Computed values

In2W14Ta3Se (Amm2) was studied in DFT-r2SCAN, where its crystal density equals 16.17 g/cm^3, its formation energy with respect to competing phases equals 91 meV per atom, its cohesive energy per atom equals 7.18 eV per atom and its density of states at the Fermi level equals 0.44 per eV per atom.

Within DFT-r2SCAN, Ga3In8Pd2Ni26MgN8 (Pm) is found to have a crystal density of 8.79 g/cm^3, a formation energy with respect to competing phases of 95 meV per atom, a cohesive energy per atom of 4.25 eV per atom and a density of states at the Fermi level of 0.31 per eV per atom.

HgMg3B6O13 (R3m) was studied in DFT-r2SCAN, where its crystal density equals 4.19 g/cm^3, its formation energy with respect to competing phases equals 23 meV per atom and its cohesive energy per atom equals 6.00 eV per atom.

Ru3MgSi4 (P-1) was studied in r2SCAN+rVV10, where its crystal density equals 6.57 g/cm^3, its formation energy with respect to competing phases equals -35 meV per atom and its cohesive energy per atom equals 5.76 eV per atom.

Within DFT-r2SCAN, TiCa2O4 (Fd-3m) is found to have a crystal density of 3.40 g/cm^3, a formation energy with respect to competing phases of 88 meV per atom and a cohesive energy per atom of 6.19 eV per atom.

Within DFT-HSE06, U8CuSr7Ba16O48 (P-1) is found to have a crystal density of 6.76 g/cm^3 and a formation energy with respect to competing phases of 17 meV per atom.

Within DFT-r2SCAN, alpha-AgVO3 (C2/c) is found to have a crystal density of 4.76 g/cm^3, a formation energy with respect to competing phases of 5 meV per atom and a cohesive energy per atom of 5.06 eV per atom. Measurements on AgVO3 (orthorhombic) find a density of 5200 kg/m³.

Within r2SCAN+rVV10, WNb2Ti3O14 (P21/m) is found to have a crystal density of 4.97 g/cm^3, a formation energy with respect to competing phases of 37 meV per atom and a cohesive energy per atom of 6.81 eV per atom.

titanium disulphide (TiS2) (R-3m) was studied in r2SCAN+rVV10, where its crystal density equals 2.93 g/cm^3, its formation energy with respect to competing phases equals 27 meV per atom and its cohesive energy per atom equals 5.18 eV per atom. Experiment gives TiS2 (CdI2 type, P-3m1) a cohesive energy of 326.2 kcal/mol. Experiment gives TiS2 (P-3m1) a density of 3.28 g/cm³.

Within DFT-PBEsol, Ba3Sc2Cu6In2O5 (Pmm2) is found to have a crystal density of 6.52 g/cm^3, a formation energy with respect to competing phases of 77 meV per atom and a density of states at the Fermi level of 0.21 per eV per atom.

Pa3YN4 (P4/nmm) was studied in DFT-PBEsol, where its crystal density equals 11.90 g/cm^3, its formation energy with respect to competing phases equals 12 meV per atom and its density of states at the Fermi level equals 0.58 per eV per atom.

KGe2TaO7 (P-31c) was studied in DFT-r2SCAN, where its crystal density equals 4.50 g/cm^3, its formation energy with respect to competing phases equals 42 meV per atom and its cohesive energy per atom equals 5.60 eV per atom.

Ga5ZnMo6C3 (Cmc21) was studied in DFT-r2SCAN, where its crystal density equals 7.88 g/cm^3, its formation energy with respect to competing phases equals 57 meV per atom, its cohesive energy per atom equals 4.93 eV per atom and its density of states at the Fermi level equals 0.51 per eV per atom.

Cr2AgF7 (Imma) was studied in DFT-r2SCAN, where its crystal density equals 4.06 g/cm^3 and its cohesive energy per atom equals 4.28 eV per atom.

Within r2SCAN+rVV10, PtCaTeO6 (P312) is found to have a crystal density of 6.56 g/cm^3, a formation energy with respect to competing phases of -46 meV per atom and a cohesive energy per atom of 4.72 eV per atom.

lithium indium ditelluride (LiInTe2) (Pna21) was studied in DFT-r2SCAN, where its crystal density equals 4.67 g/cm^3, its formation energy with respect to competing phases equals -36 meV per atom and its cohesive energy per atom equals 2.91 eV per atom. As measured, LiInTe2 (tetragonal, I-42d) has a density of 4.87 g/cm³.